Crystal; Space group; Method; Remark; Energy relative to the composition-weighted average of SrAg5 and SrAu5 in their P6/mmm forms [meV per atom]
SrAg2Au3; Cmmm; revPBE; doubtful: it includes the strain energy of another functional's geometry; -47.86